Task: estimate the DFT-PBE result for trigonal Ga3Sc2InN6 in P3m1.
Answer: density 6.322 g/cm³, mean distance to the nearest neighbour 2.201 Å, lattice constant a 3.142 Å, lattice constant c 15.29 Å and mean distance from the Ga site to its 6 nearest neighbours 2.181 Å

Task: estimate the PBE0@PBE result for orthorhombic Cs4HFBr2 in Cmmm.
Answer: computed band gap 4.86 eV

Q: What does DFT-r2SCAN give for orthorhombic Ba4AlFeNb2O12 in Amm2 (+1.5% uniaxial deformation along [010])?
A: The largest spin moment on one atom is 4.081 μB.

Task: estimate the vdW-DF-C09 result for MnNiCl4 in Cmmm.
Answer: net magnetic moment 0.50 μB per atom

Q: What does DFT-r2SCAN give for GeSi7 in Pm (+2.4% uniaxial strain along [001])?
A: The energy relative to the unstrained cell is 6.385 meV/atom and the uniaxial stress, positive in tension is 4.197 GPa.

Task: estimate the MACE-MPA-0 (machine-learned potential) result for tetragonal ordered Al0.5Ga0.5BAs2 in P-42m.
Answer: bulk modulus 79 GPa

Task: estimate the PET-OMat-S (machine-learned potential) result for Li2SrGa2 in I4/mmm (+2% biaxial strain in the (001) plane).
Answer: energy relative to the unstrained cell 3.067 meV/atom and mean in-plane stress, positive in tension 1.106 GPa

Task: estimate the RPBE result for trigonal TaNbN in P3m1.
Answer: density of states within about 0.2 eV of the Fermi level 0.377 states/eV per atom and mean Fermi velocity 6.429 10⁵ m/s

Q: What does rev-vdW-DF2 give for W3MoS4Te4 in P3m1 (+1% biaxial strain in the (0001) plane)?
A: The energy relative to the unstrained cell is 2.483 meV/atom and the mean in-plane stress, positive in tension is 1.952 GPa.

Q: What does DFT-PBEsol give for tetragonal YSc2InN4 in I-4m2 ((001) plane strained biaxially by +1.5%, remaining dimensions unchanged)?
A: The lowest optical phonon at the zone centre (negative if imaginary) is 96.23 cm⁻¹.

Q: What does DFT-PBEsol give for rhombohedral Pd3Ag3Sn2 in R-3m?
A: The density of states within about 0.2 eV of the Fermi level is 0.357 states/eV per atom.

Task: estimate the PET-OMAD-S (machine-learned potential) result for rhombohedral ordered Sc0.8Ga0.2N in R-3m.
Answer: shear modulus (Hill average) 119.9 GPa, Young's modulus (Hill average) 298.1 GPa, elastic constant C11 390.7 GPa, elastic constant C12 105.6 GPa, elastic constant C13 86.15 GPa and elastic constant C33 401.5 GPa

Task: estimate the PBE+SOC result for alpha-Ti in P63/mmc.
Answer: density of states within about 0.2 eV of the Fermi level 1.087 states/eV per atom and mean Fermi velocity 2.713 10⁵ m/s

Q: What does DFT-PBEsol give for orthorhombic ScIn2N3 in Cmc2_1 (-1% uniaxial deformation along [001])?
A: The volume is 15.2 Å³ per atom.

Q: What does DFT-PBEsol give for monoclinic RuCoB2 in P2_1/m?
A: The density of states within about 0.2 eV of the Fermi level is 0.863 states/eV per atom.

Q: What does DFT-PBEsol give for hexagonal BaAlSn in P-6m2?
A: The formation energy is -0.50 eV per atom.

Q: What does DFT (LDA) give for monoclinic ordered MnGeSe1.5Te0.5 in Pm?
A: The density of states within about 0.2 eV of the Fermi level is 0.346 states/eV per atom, the spin polarisation near the Fermi level is -10.59 % and the largest spin moment on one atom is 4.106 μB.

Q: What does DFT-r2SCAN give for orthorhombic ordered In0.5Al0.5N in Pna2_1?
A: The hole mass (harmonic mean over directions) is 0.555 m_e.

Task: estimate the PBE+U result for K5TlV2O7 in Pc.
Answer: lattice constant a 6.560 Å, lattice constant b 9.471 Å, lattice constant c 11.29 Å and β of the conventional cell 122.6 °

Q: What does DFT-PBE give for Na4NBr in P-6m2?
A: The lowest optical phonon at the zone centre (negative if imaginary) is -138.4 cm⁻¹.

Task: estimate the PET-OMat-S (machine-learned potential) result for Hg2SeTe in R3m.
Answer: volume 33.9 Å³ per atom

Task: estimate the HSEsol result for B2 TiZn in Pm-3m.
Answer: computed band gap 0.00 eV

Task: estimate the DFT (LDA) result for orthorhombic FePtNi2 in Pmmm.
Answer: mean Fermi velocity 2.506 10⁵ m/s, spin polarisation near the Fermi level -40.51 % and largest spin moment on one atom 2.645 μB

Q: What does PET-MAD-S 1.6 (machine-learned potential) give for cubic Sn3N4 in I-43d (remark: without LO-TO splitting)?
A: The highest zone-center phonon frequency is 717 cm⁻¹.